DFT results

rev-vdW-DF2 predicts that CCHCH₂CHCCHCHCO(a) → CHCHCCHCH₂CHC(a) + CO(a) on the platinum (111) surface has a C–C separation in the transition state of the bond undergoing scission of 1.99 Å, a rigid-slab imaginary frequency at the first-order saddle point, given as a positive number of 508 cm⁻¹, a net Bader charge of the adsorbate at the transition state of -0.29 e and a zero-point energy correction to the forward activation energy of -0.09 eV.
rev-vdW-DF2 gives the reaction cyclo[CCHCHCHCH]* → CHCHCHCCH* on Al-terminated NiAl(100) a C–C separation in the transition state of the bond undergoing scission of 2.27 Å, a rigid-slab imaginary frequency at the first-order saddle point, given as a positive number of 488 cm⁻¹, a net Bader charge of the adsorbate at the transition state of -2.25 e and a zero-point energy correction to the forward activation energy of -0.11 eV.